CoCuAl4 (P3m1), Ga substituting for Al (next to 9 Al and 3 Cu), 1 in 16
functional: PBEsol
electronic DOS in a window of about ±0.4 eV centered on the Fermi energy: 0.479 states/eV per atom
spin polarisation near the Fermi level: -15.29 %
total spin moment per cell: 2.261 μ_B
maximum spin magnetic moment on a single atom: 0.618 μ_B

Ba2Pd6CuP (R-3m), Zn substituting for Cu, 1 in 4
functional: HISS
electronic DOS in a window of about ±0.4 eV centered on the Fermi energy: 0.309 states/eV per atom

barium scandium zirconium oxide Ba3ScZr2O9 (P-3m1)
functional: HSE06
electronic DOS in a window of about ±0.4 eV centered on the Fermi energy: 0.459 states/eV per atom

intermetallic Mg4Bi3 (I-43d), neutral bismuth monovacancy (V_Bi), 28-atom cell
functional: HSE06
electronic DOS in a window of about ±0.4 eV centered on the Fermi energy: 0.261 states/eV per atom

CeOsSi3 (I4mm)
functional: HSE06
electronic DOS in a window of about ±0.4 eV centered on the Fermi energy: 0.467 states/eV per atom

intermetallic Co2NiAl3 (P3m1)
functional: r²SCAN
electronic DOS in a window of about ±0.4 eV centered on the Fermi energy: 0.615 states/eV per atom
spin polarisation near the Fermi level: -44.30 %
maximum spin magnetic moment on a single atom: 1.732 μ_B

ZnLaSn (I4/mmm)
functional: PBEsol
remark: doubtful: it relaxed to a cell whose proportions differ from the given one's by over 8%
electronic DOS in a window of about ±0.4 eV centered on the Fermi energy: 0.582 states/eV per atom
Voigt–Reuss–Hill shear modulus: 33.61 GPa
Hill-averaged Young's modulus: 85.41 GPa
VRH Poisson's ratio: 0.271
longitudinal wave speed c_L in a polycrystal: 3.892 km s⁻¹
polycrystalline transverse sound velocity: 2.183 km s⁻¹

intermetallic CaAg6Al6 (C2/m), cadmium substitutional on silver (Cd_Ag) (site 3 of 3), 1 in 12
functional: HSE06
electronic DOS in a window of about ±0.4 eV centered on the Fermi energy: 0.248 states/eV per atom

2H-TaSe2 (P63/mmc)
functional: rev-vdW-DF2
electronic DOS in a window of about ±0.4 eV centered on the Fermi energy: 0.665 states/eV per atom

intermetallic Zr3ZnIn2 (P4/mmm), silver substitutional on indium (Ag_In), 1 in 18
functional: HSE06
electronic DOS in a window of about ±0.4 eV centered on the Fermi energy: 0.609 states/eV per atom

intermetallic BaRhCu2 (R3m), neutral barium monovacancy (V_Ba), 32-atom cell
functional: SG4
remark: doubtful: the average over energy may be far from the value at the Fermi level itself, and can even change the other way
electronic DOS in a window of about ±0.4 eV centered on the Fermi energy: 0.572 states/eV per atom

Ti2V2GeSi (P4mm), tungsten substitutional on vanadium (W_V), 1 in 8
functional: MS1
electronic DOS in a window of about ±0.4 eV centered on the Fermi energy: 0.538 states/eV per atom

ZrAg2Si2 (Fmmm)
functional: r²SCAN
electronic DOS in a window of about ±0.4 eV centered on the Fermi energy: 0.296 states/eV per atom

intermetallic HfZr6In (P4/mmm), neutral hafnium interstitial (Hf_i), 32-atom cell
functional: PBEsol
electronic DOS in a window of about ±0.4 eV centered on the Fermi energy: 1.117 states/eV per atom

strontium copper germanide SrCuGe (P4/nmm)
functional: r²SCAN
electronic DOS in a window of about ±0.4 eV centered on the Fermi energy: 0.486 states/eV per atom

niobium molybdenum aluminum carbide Nb3MoAl2C2 (P3m1), chromium substitutional on niobium (Cr_Nb) (site 1 of 3), 1 in 12
functional: r²SCAN
electronic DOS in a window of about ±0.4 eV centered on the Fermi energy: 0.419 states/eV per atom

tantalum tin selenide TaSn4Se10 (P-3m1), niobium substitutional on tin (Nb_Sn) (site 2 of 2), 1 in 12
functional: r2SCAN+SOC
electronic DOS in a window of about ±0.4 eV centered on the Fermi energy: 0.213 states/eV per atom

intermetallic ZrTa3Nb4 (P4/mmm), titanium substitutional on zirconium (Ti_Zr), 1 in 4
functional: HSE06
electronic DOS in a window of about ±0.4 eV centered on the Fermi energy: 1.233 states/eV per atom

cobalt gold nitride Co3AuN (Pm-3m)
functional: LDA
electronic DOS in a window of about ±0.4 eV centered on the Fermi energy: 1.172 states/eV per atom
spin polarisation near the Fermi level: -58.08 %
maximum spin magnetic moment on a single atom: 1.283 μ_B

γ2-Cr5Al8
functional: PBEsol
electronic DOS in a window of about ±0.4 eV centered on the Fermi energy: 0.841 states/eV per atom
spin polarisation near the Fermi level: 0.09 %
maximum spin magnetic moment on a single atom: 0.811 μ_B

intermetallic Zn3Al (I4/mmm), indium substitutional on aluminum (In_Al), 1 in 8
functional: PBEsol
electronic DOS in a window of about ±0.4 eV centered on the Fermi energy: 0.318 states/eV per atom

Ca5Pb3 (P63/mcm), Ag substituting for Pb, 1 in 12
functional: r2SCAN+SOC
electronic DOS in a window of about ±0.4 eV centered on the Fermi energy: 0.489 states/eV per atom

intermetallic RhPt4Pd7 (P-3m1), zinc substitutional on palladium (Zn_Pd) (site 4 of 4), 14.3% Zn
functional: r²SCAN
electronic DOS in a window of about ±0.4 eV centered on the Fermi energy: 1.317 states/eV per atom

Hf6Zr2CN7 (Pmmm), oxygen substitutional on nitrogen (O_N) (site 5 of 5), 1 in 14
functional: TASK
electronic DOS in a window of about ±0.4 eV centered on the Fermi energy: 0.263 states/eV per atom